PbZn4Ge3O8, 2D sheet; MACE-MPA-0 (machine-learned potential) (remark: doubtful: the cell and its end members may not have kept one structure); mixing enthalpy ΔH_mix with respect to ZnPbO2 and ZnGeO2 in the same 2D structure -24.77 meV per atom